{"compound": "orthorhombic CuMgGe", "space_group": "Pnma, orthorhombic", "method": "DFT-r2SCAN", "energy released on O2 uptake [eV per molecule]": 10.84, "first-step O2 uptake by mass [%]": 3.3}